Computed values

TaNbTe2I2 in Cm, gap: own, wavelength: 1385, thickness: 500; r2SCAN+rVV10 with independent particles and r2SCAN+rVV10's gap, where absorption reaches 1 per μm (remark: by direct transitions alone, 0.05 eV above the indirect gap); E(α = 1 μm⁻¹): 0.64 eV
K4HgAs2 in R-3m; an independent-particle absorption spectrum (r2SCAN, shifted to HSE06's gap) (remark: by direct transitions alone, 0.68 eV above the indirect gap); E(α = 1 μm⁻¹): 2.05 eV
MgSn4O2(BO3)2 in P-4; r2SCAN with independent particles and HSE06's gap, where absorption reaches 1 per μm (remark: by direct transitions alone, 0.35 eV above the indirect gap); E(α = 1 μm⁻¹): 3.20 eV
SnO in Pca21; r2SCAN with independent particles and optB86b-vdW's gap, where absorption reaches 1 per μm (remark: by direct transitions alone, 0.54 eV above the indirect gap); E(α = 1 μm⁻¹): 2.26 eV
Rb2NaAs in P63/mmc; r2SCAN+rVV10 with independent particles and r2SCAN+rVV10's gap, where absorption reaches 1 per μm; E(α = 1 μm⁻¹): 0.77 eV
KLi2NbS4 in I-42m; an independent-particle absorption spectrum (r2SCAN+D3, shifted to HSE06's gap); E(α = 1 μm⁻¹): 3.04 eV; high-frequency dielectric constant ε∞ in the independent-particle approximation: 5.03; spread of the absorption onset energy E_onset between polarisations: 0.09 eV; calculated absorption onset relative to the band gap: 0.01 eV
AgSnF5 in I-4; an independent-particle absorption spectrum (r2SCAN+rVV10, shifted to HSE06's gap) (remark: by direct transitions alone, 0.35 eV above the indirect gap); E(α = 1 μm⁻¹): 3.98 eV
RbSnAs in P63mc, gap: own, wavelength: 589, thickness: 500; r2SCAN with independent particles and r2SCAN's gap, where absorption reaches 1 per μm (remark: by direct transitions alone, 0.27 eV above the indirect gap); E(α = 1 μm⁻¹): 0.82 eV